DFT results

Crystal, Space group, Case, Theory, Remark, Result, experimental value
Mo3WS8, Pmm2, +2.4% biaxial strain in the (001) plane, HSE06@PBE, -, theoretical bandgap energy 1.41 eV, -
MoWNbSi6, Fmm2, +1.6% biaxial strain in the (001) plane, PBEsol, -, cell volume per atom 14.1 Å3/atom, -
LuLaO3, P-3m1, -, PBE, -, theoretical smallest direct gap 3.162 eV, "LuLaO3 (perovskite, Pnma): optical gap = 5.6 eV"
antiperovskite PbSr3O, -, -, PBEsol, doubtful, GH 35.41 GPa; Hill Young's modulus EH 84.60 GPa; elastic stiffness c11 85.51 GPa; elastic stiffness c12 26.51 GPa; elastic stiffness c44 40.01 GPa; Poisson's ratio νH in the Hill approximation 0.195, -
Bi2Sb2Se3STe2, Cm, -, PBE+D3(BJ), -, cell volume per atom 28.3 Å3/atom, -
Ru3Mo3P2, Pm, -, LDA, -, E_form -0.17 eV/atom, -
ZrGe2SiO8, C2, -, PBE, -, cell volume per atom 17.6 Å3/atom, -
Zr3Hf2S10, I4/mmm, -, r2SCAN, doubtful: it includes the strain energy of another functional's geometry, E_form -1.48 eV/atom, -